According to MACE-MPA-0 (machine-learned potential), Ta3Ir3Cu4 [P3m1, no. 156] has a heat of formation of 0.15 eV atom⁻¹.
According to PET-OMat-S (machine-learned potential), Fe3CoN4 [P-43m] has a volume of 9.5 Å^3/atom.
At the DFT-r2SCAN level, CdTiO3 [Pnma] shows a Θ_D (elastic) of 591.2 K.
At the PBEsol+DMFT level, CrRh2Pb [I4/mmm] shows a maximum dynamically screened moment of a d shell in the paramagnetic state of 3.525 Bohr magnetons and a largest instantaneous d-shell moment m_inst of 3.760 Bohr magnetons.
At the SevenNet-l3i5 (machine-learned potential) level, CoNi2Sn [P4/mmm] shows a heat of formation of -0.10 eV atom⁻¹.
At the DFT-r2SCAN level, Y3Ge7 [Cmmm] (+1.2% biaxial strain in the (001) plane) shows a DOS within ~0.2 eV of E_F of 0.366 states/eV per atom, a strain energy of 2.468 meV atom⁻¹ and a ⟨σ_∥⟩ (tension positive) of 1.569 GPa.
According to DFT-HSE06, HfNb2Si3Ge3 [C2] has a theoretical bandgap of 0.00 eV.
According to MACE-MPA-0 (machine-learned potential), ordered CsBaP0.5As0.5 [P4mm, no. 99] has an elastic stiffness coefficient c44 of 3.49 GPa, a Voigt-Reuss-Hill Poisson ratio ν_VRH of 0.274, a longitudinal sound velocity v_l (polycrystalline) of 2.311 km/s, a v_t (polycrystal) of 1.288 km/s and a Θ_D (elastic) of 120.8 K.